Computed values

According to PET-OMAD-S (machine-learned potential), Al₅As₄Sb (space group R3m, No. 160) has a B0 of 62 GPa. At the r²SCAN level, In3RhGa2 (space group Immm) shows a V/N of 20.1 Å^3/atom. According to HISS, Nb₂Mg₃O₈ (space group C2/m, No. 12) (-4.5% [001] uniaxial strain) (remark: without LO-TO splitting) has a maximum zone-center phonon frequency (no LO-TO splitting) of 904 1/cm. According to HSE06, AlKCs₂Cl₆ (space group Fm3̄m, No. 225) has a calculated band-gap energy of 6.04 eV.